PBE predicts that Ti3AlB (Pm-3m) (-2.4% uniaxial strain along [110]) has a cell volume per atom of 15 Å³ per atom.
PBEsol gives GeSi2O6 (#5) a cell volume per atom of 13 Å³ per atom.